Simulation summary

Task: estimate the PBEsol on HSE06 geometries result for the complex formed by a vanadium substitutional on Si and a C self-interstitial in 4H-CSi (P63mc) (4H polytype, charge +2, spin 1/2, on the quasi-cubic site of Si, about Cs symmetry, nucleus: C with 3 Si at 1.86 to 1.91 Å and 1 V at 1.89 Å, 1.89 Å from the atom with the most spin, mean of 2 alike).
Answer: isotropic ¹³C hyperfine coupling a 0.55 MHz, axial ¹³C hyperfine coupling b (A∥ = a + 2b) 4.59 MHz and net spin on the atom (in its Voronoi cell) 0.041 electrons